Crystal & Space group & Theory & Result \\
\hline
LaNiAl$_{11}$ & C2/m & r2SCAN & unscreened plasma energy of free electrons 5.91 eV; least unscreened plasma energy over polarisations 4.93 eV; lowest plasmon 14.94 eV; plasmonic quality −ε1/ε2 at 633 nm 0.90; sunlight absorbed by an opaque piece 21 %; daylight through a 10 nm film 13 % \\
HfSi$_2$ & Fddd & r2SCAN & permittivity at 633 nm (ε1) 6.8; permittivity at 633 nm (ε2) 22 \\
CuFeI$_2$Cl$_2$ & P1 & HSE06 & sizes of the largest moments within atomic spheres (Fe) 3.82 μB; sizes of the largest moments within atomic spheres (Cl) 0.12 μB; sizes of the largest moments within atomic spheres (I) 0.12 μB \\
C24H24Cl6Cu2N4O8 & P-1 & r2SCAN+rVV10 shifted to the HSE06 gap & onset of direct absorption at 1 per μm 4.30 eV; calculated onset above band gap 0.49 eV; onset of direct absorption at 10 per μm 4.97 eV; direct absorption at 589 nm 0.00 per μm; efficiency of an ideal solar cell 0.5 μm thick by direct absorption 0.0 % \\
Sc$_6$PdIn$_5$ & Cmmm & r2SCAN & electrons per atom (filled shells, Sc 3d) 1.8; band centre from the Fermi level (filled shells, Sc 3d) -1.50 eV; electrons per atom (filled shells, Pd 4d) 9.3; band centre from the Fermi level (filled shells, Pd 4d) -3.13 eV; electrons per atom (filled shells, In 5s) 1.2; band centre from the Fermi level (filled shells, In 5s) -5.91 eV \\
Cs$_2$RbCa$_2$F$_7$ & I4/mmm & r2SCAN + SOC & valence spin splitting 0.00 meV; valence spin splitting coefficient α 0.00 eV Å; conduction spin splitting 0.00 meV; conduction spin splitting coefficient α 0.00 eV Å \\
Pd$_2$Ga$_2$Al & P$\bar{3}$m1 & r2SCAN & shear modulus 52.1 GPa; Young's modulus 138 GPa; Poisson ratio 0.33; density 7.86 g/cm³; hydrostatic bulk modulus 132 GPa; universal anisotropy index 0.42 \\
YFe$_2$ & I4$_1$/amd & r2SCAN & mean Bader basin volume (Y) 15.3 Å³; mean Bader basin volume (Fe) 17.3 Å³ \\
Hf$_6$InSb$_2$ & P$\bar{6}$2m & r2SCAN & volume 22 Å³/atom \\
Zr$_4$CoCu & P4/mcc & r2SCAN & hydrostatic bulk modulus 110 GPa \\
CeHfFe$_2$H$_6$ & R$\bar{3}$m & r2SCAN & formation energy -0.3 eV/atom \\
Hf$_2$Cu$_2$Sn & Cmmm & r2SCAN & quadrupole coupling size (Cu) 24.1 MHz; highest NQR line (Cu) 13.1 MHz; field gradient Vzz (Sn) 15.4 ×10²¹ V/m²; field gradient's asymmetry (Sn) 0.11 \\